Computed values

Calculations on Rh(acac)3* → Rh(CH3C(O)CHC(CH2)O)(acac)2* + H* on Rh(211) (acac: acetylacetonate) with harmonic transition-state theory on optB88-vdW//rev-vdW-DF2 (remark: the same calculation in rev-vdW-DF2 missed its lab check on barriers) yield a log10 kf(200 °C) in s⁻¹ of 7.0, a log10 kf(300 °C) in s⁻¹ of 7.8, a log10 kf(400 °C) in s⁻¹ of 8.3, a 300 °C reverse rate constant per site at unit coverages, log10(k/s⁻¹) of -7.6 and a log10 of the probability of reaction per surface impingement from the gas at 300 °C of 0.0. With harmonic transition-state theory on rev-vdW-DF2, we obtain for the surface reaction CH2NC_ads → CHNC_ads + H_ads on single-crystal Co(0001) (remark: this method missed its lab check on barriers) a log10 kf(200 °C) in s⁻¹ of 9.4, a log10 kf(300 °C) in s⁻¹ of 10.0, a log10 kf(400 °C) in s⁻¹ of 10.4 and a 300 °C reverse rate constant per site at unit coverages, log10(k/s⁻¹) of 9.2. Calculations on the reaction cyclo[CCH(O)CHCHCHCH]* → cyclo[CCH(O)CCHCHCH]* + H* on Mo(111) with harmonic transition-state theory on RPBE//rev-vdW-DF2 yield a log10 kf(200 °C) in s⁻¹ of 5.9, a log10 kf(300 °C) in s⁻¹ of 7.3, a log10 kf(400 °C) in s⁻¹ of 8.2 and a 300 °C reverse rate constant per site at unit coverages, log10(k/s⁻¹) of 4.2. Calculations on CH2CHCC* decomposition to CHCHCC* + H* over Mo/N-terminated β-Mo2N(001) with harmonic transition-state theory on r²SCAN+rVV10//rev-vdW-DF2 (remark: the same calculation in rev-vdW-DF2 missed its lab check on barriers; the program warned about an electronic state) yield a log10 kf(200 °C) in s⁻¹ of 8.1, a log10 kf(300 °C) in s⁻¹ of 8.9 and a log10 kf(400 °C) in s⁻¹ of 9.6. With harmonic transition-state theory on RPBE//rev-vdW-DF2, we obtain for the surface reaction CFCOH_ads → CFCO_ads + H_ads on single-crystal Ru(0001) a log10 kf(200 °C) in s⁻¹ of 1.9, a log10 kf(300 °C) in s⁻¹ of 3.9, a log10 kf(400 °C) in s⁻¹ of 5.3, a 300 °C reverse rate constant per site at unit coverages, log10(k/s⁻¹) of 1.7 and a log10 of the probability of reaction per surface impingement from the gas at 300 °C of 0.0. With harmonic transition-state theory on r²SCAN+rVV10//rev-vdW-DF2, we obtain for Hf(NH2)Br* → Hf(NH)Br* + H* on Hf/N-terminated HfN(100) (remark: the same calculation in rev-vdW-DF2 missed its lab check on barriers; the program warned about an electronic state; the barrier may be too low, as DFT didn't follow the whole path) a log10 kf(200 °C) in s⁻¹ of 5.7, a log10 kf(300 °C) in s⁻¹ of 7.0, a log10 kf(400 °C) in s⁻¹ of 7.9 and a 300 °C reverse rate constant per site at unit coverages, log10(k/s⁻¹) of 0.7. Calculations on Al(C2H5)2F* dissociation into Al(C2H5)F* and C2H5* on the Al/Rh-terminated RhAl(110) surface with harmonic transition-state theory on RPBE//rev-vdW-DF2 yield a log10 kf(200 °C) in s⁻¹ of 12.2, a log10 kf(300 °C) in s⁻¹ of 12.4, a log10 kf(400 °C) in s⁻¹ of 12.5, a 300 °C reverse rate constant per site at unit coverages, log10(k/s⁻¹) of 8.9 and a log10 of the probability of reaction per surface impingement from the gas at 300 °C of -1.6. With harmonic transition-state theory on r²SCAN+rVV10//rev-vdW-DF2, we obtain for the elementary step SiH2Cl* + * → SiHCl* + H* on NbSi2(10-12) with Si termination (remark: the same calculation in rev-vdW-DF2 missed its lab check on barriers) a log10 kf(200 °C) in s⁻¹ of 12.1, a log10 kf(300 °C) in s⁻¹ of 12.3, a log10 kf(400 °C) in s⁻¹ of 12.5 and a 300 °C reverse rate constant per site at unit coverages, log10(k/s⁻¹) of 8.2. With harmonic transition-state theory on rev-vdW-DF2, we obtain for the elementary step Si3H8* + * → SiH3SiHSiH3* + H* on TaSi2(10-12) with Si termination (remark: this method missed its lab check on barriers; the barrier may be too low, as DFT didn't follow the whole path; it probably has a faster way to split) a log10 kf(200 °C) in s⁻¹ of 11.0, a log10 kf(300 °C) in s⁻¹ of 11.5, a log10 kf(400 °C) in s⁻¹ of 11.9 and a log10 of the probability of reaction per surface impingement from the gas at 300 °C of 0.0. Calculations on H loss from SiHI* to give SiI* and H* on Si-terminated C49-TiSi2(021) (a axis shortest, b axis longest) with harmonic transition-state theory on RPBE//rev-vdW-DF2 yield a log10 kf(200 °C) in s⁻¹ of 10.7, a log10 kf(300 °C) in s⁻¹ of 11.2, a log10 kf(400 °C) in s⁻¹ of 11.5 and a 300 °C reverse rate constant per site at unit coverages, log10(k/s⁻¹) of 6.9. With harmonic transition-state theory on optB88-vdW//rev-vdW-DF2, we obtain for SiCl* + * → Cl* + Si* on Ni(111), with * a surface site (remark: the same calculation in rev-vdW-DF2 missed its lab check on barriers) a log10 kf(200 °C) in s⁻¹ of 6.0, a log10 kf(300 °C) in s⁻¹ of 7.1, a log10 kf(400 °C) in s⁻¹ of 8.0 and a 300 °C reverse rate constant per site at unit coverages, log10(k/s⁻¹) of 7.8. With harmonic transition-state theory on RPBE//rev-vdW-DF2, we obtain for H2O* + O* → 2 OH* on the Al-terminated Al3Ti(110) surface a common logarithm of the rate constant of the forward reaction in s⁻¹ per site, at 200 °C and unit coverages of 10.3, a common logarithm of the rate constant of the forward reaction in s⁻¹ per site, at 300 °C and unit coverages of 10.5, a common logarithm of the rate constant of the forward reaction in s⁻¹ per site, at 400 °C and unit coverages of 10.7 and a 300 °C reverse rate constant per site at unit coverages, log10(k/s⁻¹) of 8.9. Calculations on the reaction cyclo[C(CH3)(O)CHCHCHCH]* → (MeCp)* + O* on Ir(111) with harmonic transition-state theory on r²SCAN+rVV10//rev-vdW-DF2 (remark: the same calculation in rev-vdW-DF2 missed its lab check on barriers) yield a log10 kf(200 °C) in s⁻¹ of 3.5, a log10 kf(300 °C) in s⁻¹ of 5.2, a log10 kf(400 °C) in s⁻¹ of 6.4 and a 300 °C reverse rate constant per site at unit coverages, log10(k/s⁻¹) of 0.7. Calculations on the reaction MoOCl4* + SiH3* → MoOCl3* + SiH3Cl* on the Si-terminated Mo5Si3(110) surface with harmonic transition-state theory on RPBE//rev-vdW-DF2 (remark: further bonds break past the saddle) yield a common logarithm of the rate constant of the forward reaction in s⁻¹ per site, at 200 °C and unit coverages of -4.3, a common logarithm of the rate constant of the forward reaction in s⁻¹ per site, at 300 °C and unit coverages of -1.2 and a common logarithm of the rate constant of the forward reaction in s⁻¹ per site, at 400 °C and unit coverages of 1.0. Calculations on NHCH2CH2N* → NCH2CH2N* + H* on Al/Ni-terminated NiAl(110) with harmonic transition-state theory on RPBE//rev-vdW-DF2 yield a log10 kf(200 °C) in s⁻¹ of 3.6, a log10 kf(300 °C) in s⁻¹ of 5.3, a log10 kf(400 °C) in s⁻¹ of 6.5 and a 300 °C reverse rate constant per site at unit coverages, log10(k/s⁻¹) of 4.5. Calculations on CCCCC* dissociation into CCC* and C2* on the Al/Sc-terminated Al3Sc(111) surface with harmonic transition-state theory on rev-vdW-DF2 (remark: this method missed its lab check on barriers; the surface itself rearranges) yield a log10 kf(200 °C) in s⁻¹ of -0.2, a log10 kf(300 °C) in s⁻¹ of 2.1, a log10 kf(400 °C) in s⁻¹ of 3.8 and a 300 °C reverse rate constant per site at unit coverages, log10(k/s⁻¹) of 0.4.